Simulation summary

Task: estimate the r²SCAN+rVV10//rev-vdW-DF2 result for the reaction Ru(CO)* → Ru* + CO* on Ru(0001) precovered with 9.8 CO per nm² (1.02 nm² cell) (remark: the same calculation in rev-vdW-DF2 missed its lab check on clean surfaces' barriers; an adsorbed state may be short-lived; only an estimate, as no saddle converged).
Answer: activation energy from the adsorbed reactant 0.20 eV

Task: estimate the r²SCAN+rVV10//rev-vdW-DF2 result for N2H4(ads) → 2 NH2(ads) on Mo(110) with 3.6 preadsorbed Br atoms per nm² (supercell area of 1.12 nm²) (remark: the same calculation in rev-vdW-DF2 missed its lab check on clean surfaces' barriers).
Answer: activation energy from the adsorbed reactant 0.39 eV, reverse activation energy relative to the separately adsorbed products 3.08 eV and change in transition-state energy from the clean surface, with both energies relative to the gas 0.01 eV